At the ωB97M-V//r²SCAN+rVV10 level, tetrakis(dimethylamido)hafnium adsorbed on a full inhibitor layer of isopropanol (bound by iPrOH + OH* → C3H7O* + H2O; 5.0 per nm²) on amorphous HfO2 film surface with an areal OH density of 6.7/nm² (surface cell area 1.19 nm²) (remark: not checked against measurements; one patch of a glass that a learned potential made) shows a molecular adsorption energy (negative if bound) of -0.85 eV. According to transition-state theory on r²SCAN+rVV10, the reaction Ru(tmm)(CO)3 → Ru(tmm)(CO)2* + CO (Ru(tmm)(CO)3 = tricarbonyl(trimethylenemethane)ruthenium) on TiN(111):NH (one NH in each N site of the next layer to grow) (lateral cell area 0.93 nm², under 10 Pa of gas) (remark: this method missed its lab check on sticking probabilities) has a Arrhenius activation energy of the reaction from the adsorbed state (250 °C) of 1.68 eV, a log10 of the prefactor of the reaction from the adsorbed state in s⁻¹ (250 °C) of 14.2, a log10 of the rate constant of the reaction from the adsorbed state in s⁻¹ (250 °C) of -1.9 and a log10 of the reaction probability per collision (250 °C) of -15.0. According to transition-state theory on ωB97M-V//r²SCAN+rVV10, the reaction [C9H17N2]* + Ru(tmm)(CO)3 → [C9H17N2]Ru(tmm)(CO)2* + CO (Ru(tmm)(CO)3 = tricarbonyl(trimethylenemethane)ruthenium) at a full inhibitor layer of 1,3-diisopropylimidazol-2-ylidene (bound by IiPr + H* → C9H17N2*; 0.7 per nm²) on SiOCH, modeled as methylated amorphous SiO2 with 2.8 Si-CH3 and 1.4 OH per nm² (lateral cell area 1.45 nm², under 10 Pa of gas) (remark: not checked against measurements; a higher saddle may lie on the way; a product has no bond to the surface, and might desorb; an upper limit; from a constrained structure, not a true saddle; one patch of a glass that a learned potential made; the slab may have a lower form; with estimated vibrations) has a log10 of the reverse rate constant in s⁻¹ (250 °C) of 5.2. At the RPBE//r²SCAN+rVV10 level, Co(CO)3(NO) adsorbed on bare Ru(0001) (1.01 nm² cell) (remark: not checked against measurements) shows a molecular adsorption energy (negative if bound) of -1.41 eV.